TPSS predicts that a sheet of CdO has a work function of 4.5 eV.
PBEsol predicts that a 2D sheet of zirconium pentatelluride (ZrTe₅) (remark: doubtful) has a work function of 4.4 eV.
PBEsol predicts that a sheet of AlVTe4 (-0.8% biaxial strain in its plane) has a work function of 4.9 eV.
PBE predicts that a 2D sheet of moly disulfide (MoS₂) (ε_biax = +1% in plane) has a work function of 5.8 eV.
PBE predicts that a 2D sheet of VSSe (remark: doubtful) has a work function of 5.8 eV.
WC gives a 2D sheet of WNb₃S₄Se₄ (remark: doubtful) a work function of 5.6 eV.
PBEsol gives a 2D sheet of niobium(IV) telluride (NbTe₂) (keeping the MoTe₂ lattice) a work function of 4.9 eV.
PBE predicts that a 2D sheet of ZrSnS₂Te₂ (ε_biax = +0.75% in plane) (remark: doubtful) has a work function of 5.1 eV.